formula, space group, method, remark, energy relative to the composition-weighted average of LiZrCu4 and LiZrAu4 in their F-43m forms [meV per atom]
AuCu3LiZr, R3m, r²SCAN, doubtful: the cell and its end members may not have kept one structure, -56.93